Simulation summary

formula & case & method & average distance between the defect S and its 3 neighbouring Ge atoms in a supercell of 64 lattice sites sampled at a single k-point [Å] \\
\hline
Ge-I & S on a lattice site adjacent to Sb on a lattice site, at the measured lattice, charge +1, C3v symmetry & RPBE & 2.402 \\